Calculated properties

PET-OMat-S (machine-learned potential) gives ordered MgTe$_{0.5}$S$_{0.5}$ in Pm, monoclinic an energy of mixing from MgS and MgTe in the R3m structure of 32.78 meV/atom.